Calculations on an isolated pair of neutral H and Mg atoms (lowest electronic state found, relative to the separate atoms) with scalar-relativistic ωB97M-V (remark: not checked against measurements) yield an interatomic potential energy U(r) at r = 1.2 Å of 1.115 eV, an interatomic potential energy U(r) at r = 1.3 Å of 0.078 eV and an interatomic potential energy U(r) at r = 1.4 Å of -0.582 eV. Calculations on gaseous As(vinyl) (name: vinylarsenic) with ωB97M-V//ωB97X-D3(BJ) (remark: the singlet is spin-contaminated, so the true gap is probably about twice this) yield an electronic energy of the singlet state with respect to the triplet state of 0.30 eV. With PBE0-D3(BJ)/SMD//B3LYP-D4, we obtain for SiF3–CH3 + H3O⁺(aq) (Si–C acid hydrolysis, low-k OSG cluster model) (3 additional explicit water molecules, 1 M etchant, associative mechanism) (remark: this method missed its lab check; the change with temperature is unreliable; probably too high, as the hydronium must stay beside the bond) a log10(k_Eyring/s⁻¹) per bond at 80 °C with 1 mol/L etchant of -15.2 and a log10(k_Eyring/s⁻¹) per bond at 160 °C with 1 mol/L etchant of -12.0. With HSE06 ΔSCF on r2SCAN+rVV10 geometries, we obtain for a surface As atom (bonded to 3 Ga, and to Hf of the adsorbate; 0.3 Å below the adsorbate-free surface's top heavy atom) beside the adsorbed product of the step HfCl4 → HfCl3* + Cl* on clean GaAs(110) (0.74 nm⁻² coverage) (remark: its lab check passed, but had no case like this; the product may have lower forms) an E_B(As 3d5/2) − E_B(substrate As 3d5/2) of 0.25 eV.